Calculated properties

r²SCAN run on rhombohedral Au3CuMg4 (R-3m) finished: width of hyperbolic range = 0.00 eV, mean interband ε2 from 800 to 2500 nm = 28
r²SCAN run on rhombohedral Zn16IrSc2 (R3m) finished: mean Bader basin volume (Sc) = 12.7 Å³, mean Bader basin volume (Ir) = 21.1 Å³, mean Bader basin volume (Zn) = 14.8 Å³
r²SCAN run on NbAlB3 (Cmcm) finished: formation energy = -0.40 eV per atom
r²SCAN run on Ag3In2Ga2 (C2/m) finished: unscreened plasma energy of free electrons = 6.22 eV, least unscreened plasma energy over polarisations = 5.61 eV, lowest plasmon = 11.30 eV, plasmonic quality −ε1/ε2 at 633 nm = 0.73, sunlight absorbed by an opaque piece = 25 %, daylight through a 10 nm film = 14 %
r²SCAN run on AuInGa (P4/nmm) finished: mean Bader basin volume (Au) = 25.5 Å³, mean Bader basin volume (In) = 21.5 Å³, mean Bader basin volume (Ga) = 16.9 Å³
r²SCAN run on orthorhombic AlMg5Ca6 (Immm) finished: mean Bader charge (Ca) = 1.22 e, mean Bader charge (Mg) = -1.03 e, mean Bader charge (Al) = -2.16 e
HSE06 run on monoclinic GeSbS (C2/m) finished: calculated band gap = 0.00 eV
r2SCAN+rVV10 run on triclinic C22H20CoN6O10 (P-1) finished: mean Bader charge (Co) = 1.42 e, mean Bader charge (C) = 0.59 e, mean Bader charge (O) = -1.25 e, mean Bader charge (N) = -1.33 e, mean Bader charge (H) = 0.30 e
r2SCAN+rVV10 shifted to the HSE06 gap run on rhombohedral SnAs2Se4 (R-3m) finished: refractive index at long wavelengths = 5.74, electronic permittivity = 33.0, refractive index at 589 nm = 5.76, birefringence at long wavelengths = 0.345, birefringence at 589 nm = 1.847, onset of direct absorption at 1 per μm = 0.84 eV
r2SCAN+rVV10 run on Ga2PaBr6 (R-3) finished: electron density of states mass = 8.2 m_e, effective density of conduction states at 300 K = 5.9e+20 per cm³, distance to the next conduction band of its spin = 0.00 eV, distance to the conduction bottom of the other spin = 0.44 eV, hole density of states mass = 12 m_e, effective density of valence states at 300 K = 1.1e+21 per cm³
r2SCAN + SOC run on monoclinic ordered VSe0.5S1.5 (C2/m) finished: magnetic anisotropy constant = 0.14 MJ/m³, magnetic anisotropy energy = 0.050 meV per magnetic atom, magnetic anisotropy field = 1.7 T, magnetic hardness parameter = 2.00, bound on the energy product = 9 kJ/m³, spin magnetisation = 0.21 T
r²SCAN run on tetragonal CuRa2PoO6 (I4/mmm) finished: volume = 15.0 Å³ per atom
r2SCAN+rVV10 run on NpIBrF (R3m) finished: sizes of spin moments (with spin-orbit coupling, Np) = 3.38 μB, net spin moment (with spin-orbit coupling) = 3.88 μB per formula unit
r²SCAN run on Ba2Zn3Ga (Cm) finished: plasma frequency = 2.42 eV, rms Fermi velocity = 3.86 ×10⁵ m/s, resistivity times mean free path = 35.2 ×10⁻¹⁶ Ω m², lowest plasma frequency = 1.81 eV, highest plasma frequency = 3.06 eV, resistivity times mean free path along best axis = 23.9 ×10⁻¹⁶ Ω m²
r²SCAN run on rhombohedral Pd6Sr2SiB (R-3m) finished: mean Bader charge (Sr) = 1.40 e, mean Bader charge (Pd) = -0.53 e, mean Bader charge (Si) = 0.30 e, mean Bader charge (B) = 0.05 e
r²SCAN run on hexagonal SnPtLaH2 (P6_3/mmc) finished: colour CIELAB (L*) = 70, colour CIELAB (a*) = -5, colour CIELAB (b*) = 3, colour CIELAB (C*) = 6
r2SCAN+U run on monoclinic Cr2ZnO6 (C2/m) finished: elastic constant (C46) = -13.8 GPa
r²SCAN run on orthorhombic PaNaOSe2 (Cmcm) finished: formation energy = -2.15 eV per atom
r2SCAN+rVV10 shifted to the HSE06 gap run on RbTlCdO2 (C2/m) finished: calculated onset above band gap = 0.25 eV, onset of direct absorption at 10 per μm = 3.38 eV, direct absorption at 589 nm = 0.00 per μm, efficiency of an ideal solar cell 0.5 μm thick by direct absorption = 13.3 %
r2SCAN+U run on triclinic MnVP2O10H2 (P-1) finished: nearest neighbours (H–O) = 0.98 Å, nearest neighbours (P–O) = 1.53 Å, nearest neighbours (V–O) = 1.87 Å, nearest neighbours (Mn–O) = 1.88 Å
r2SCAN shifted to the HSE06 gap run on monoclinic CuSbAsO6 (C2/c) finished: refractive index at 589 nm (at 23° from c) = 1.98, refractive index at 589 nm (along b) = 1.98, refractive index at 589 nm (at 24° from a) = 2.04
r²SCAN run on monoclinic Zn2Pd3Hf2 (C2/m) finished: formation energy = -0.58 eV per atom
r²SCAN run on CaMn2Si2C (P4/mmm) finished: interband ε2 (0.5 eV) = 25, interband ε2 (0.75 eV) = 40, interband ε2 (1 eV) = 44, interband ε2 (1.25 eV) = 32, interband ε2 (1.5 eV) = 25, interband ε2 (2 eV) = 21
r²SCAN run on tetragonal Ru3V2 (I4/mmm) finished: absorption of a small sphere in water (400 to 700 nm) = 6.2 μm²/μm³, absorption of a small sphere in water (700 to 1350 nm) = 2.4 μm²/μm³
r²SCAN run on orthorhombic Ir6Rh5Fe (Immm) finished: volume = 13.8 Å³ per atom
r²SCAN run on Ti3NbB4 (Amm2) finished: nearest neighbours (B–B) = 1.81 Å, nearest neighbours (Ti–B) = 2.36 Å, nearest neighbours (Nb–B) = 2.38 Å
r2SCAN+rVV10 run on monoclinic RbFr5H6 (C2/m) finished: distance to the next valence band = 0.28 eV
HSE06 run on orthorhombic ZnLiCl3 (Cmc2_1) finished: calculated least direct gap = 5.88 eV, calculated band gap with spin-orbit coupling = 5.86 eV
r2SCAN+U run on tetragonal WCrBiO6 (P4_2nm) finished: energy above hull = 111 meV/atom, density = 8.08 g/cm³
r²SCAN run on tetragonal AgLaOS (P4bm) finished: bulk modulus = 76 GPa
r²SCAN run on tetragonal Rh2FeMg (P4/mmm) finished: states at the Fermi level per eV per atom of its element (Fe 3d) = 0.17, states at the Fermi level per eV per atom of its element (Rh 4d) = 0.27
r2SCAN+rVV10 run on monoclinic NpNa3Ge2Te6 (C2/m) finished: net magnetic moment = 0.22 μB per atom